crystal, case, functional, remark, "Ru 3d5/2 binding energy (referenced to the Fermi level, calibrated to one measured line) [eV]", XPS chemical shift of Ru 3d5/2 from the substrate component [eV]
"Ru(0001), with a full layer of H in fcc hollows", "surface Ru atom (bonded to 2 H and 9 Ru; level with the adsorbate-free surface's top heavy atom) beside reacted SiH2(NHtBu)2 (turned into C8H23N2Si (with H from the slab, on Ru)), coverage 0.63 per nm²", PBEsol ΔSCF on r2SCAN+rVV10 geometries, "its lab check passed, but had no case like this; other products may be lower", 279.67, -0.33